Calculated properties

Q: What does r2SCAN give for the (11-20) surface of WTiSi2C4 (space group P3m1) (slab thickness = 4.7 Å)?
A: The work function Φ is 4.34 eV.

Task: estimate the r2SCAN result for the (111) surface of L12 AgCu3 (slab thickness = 6.4 Å).
Answer: work function Φ 4.76 eV

Task: estimate the LDA result for the (10-11) surface of Ti6Ni7 (space group R-3m) (slab thickness = 4.0 Å).
Answer: work function Φ 4.05 eV

Q: What does PBEsol give for the (010) surface of Sc3As2 (space group Pnma) (7.7 Å film)?
A: The work function Φ is 3.52 eV.